Simulation summary

At the r2SCAN level, an added argon atom in amorphous Ta2N (in one cell, at the highest saddle of the easiest endless path, with nearby atoms Ta 2.38, Ta 2.41, Ta 2.42, N 2.52, Ta 2.56, N 2.58, N 2.73 Å away) (remark: a learned potential made the glass) shows an Ar net atomic charge (Bader partitioning) of -0.28 e, an approximate partial volume of Ar of 22.7 Å³ and a largest shift in a host atom's position (one nitrogen atom) of 1.00 Å.
At the r²SCAN+rVV10 level, one Ar atom in hydrogenated amorphous silicon carbonitride (SiCN:H) with 21% H (modelled as Si46N32C26H28) (at one cell's bottleneck, in a ring of 10 Si, 6 C and 4 N atoms, centred 1.69 Å from the nearest atom of the undisturbed glass, closest contact Ar to H 2.24 Å, at the transition state) (remark: the glass is a bond-switching model) shows an atoms-in-molecules (AIM) charge on argon of -0.02 e, a maximum host-atom displacement of 0.75 Å and an E_strain (glass) of 0.48 eV.
At the RPBE level, the Ar–vacancy complex in Co (Fm-3m) (ferromagnetic, Ar next to 12 Co) shows a partial charge on argon from Bader analysis of -0.21 e, a QTAIM atomic basin volume of Ar of 14.1 Å³, a magnetic moment on the Ar atom of 0.05 μ_B and a change in total magnetic moment relative to the perfect crystal of -2.3 μ_B.
At the r2SCAN level, Ar migration by the interstitial mechanism in HfN (Fm-3m) (at rest Ar takes a site of N and pushes that atom out, at the highest saddle for diffusion in three dimensions, Ar next to 4 N and 6 Hf, host N displaced off the lattice sites) shows a partial charge on argon from Bader analysis of -0.32 e and a QTAIM atomic basin volume of Ar of 14.2 Å³.
At the r2SCAN level, an added argon atom in amorphous WN (in one cell, at the most stable site, with nearby atoms W 2.54, N 2.64, N 2.68, N 2.69, W 3.02, W 3.19 Å away) (remark: a most stable site has a host atom moved to another place, and a lower one may have been missed; a learned potential made the glass) shows an Ar net atomic charge (Bader partitioning) of -0.04 e, an approximate partial volume of Ar of 32.6 Å³ and a largest shift in a host atom's position (one tungsten atom) of 2.06 Å.